rock-salt SrTe [Fm-3m], under uniaxial strain of +2.4% in the [001] direction | PBE | lowest optical phonon frequency at Γ (imaginary shown as negative) 90.16 cm⁻¹ | relative permittivity εr (electronic contribution, averaged over directions) 5.891 | static refractive index n(0) averaged over directions 2.427 | signed birefringence (nε − nω) -0.015; vs lab value: unstrained SrTe (Fm-3m): refractive index 2.408 (at 589 nm)
SnC [P63mc], pressure: 16 GPa | PBE+rVV10L | calculated band gap 1.38 eV
hcp Pd [P63/mmc] | PBE | near-Fermi-level density of states (DOS, window half-width ≈ 0.2 eV) 2.421 states/eV per atom | G_Hill 34.85 GPa | Young's modulus E in the Hill approximation 97.74 GPa | stiffness matrix element C11 223.0 GPa | stiffness matrix element C12 160.2 GPa | stiffness matrix element C13 121.5 GPa; vs lab value: Pd (Fm-3m): shear modulus 48.1 GPa (293 K); Pd (fcc, Fm-3m): Young's modulus 124 GPa
CdHgZn2S4 [P3m1], biaxially strained by -2% in the (0001) plane | GLLB-SC | calculated band gap 1.61 eV